Computed values

Task: estimate the r2SCAN result for NaTi3N4 (sodium titanium nitride) (#166).
Answer: energy of formation -1.60 eV/atom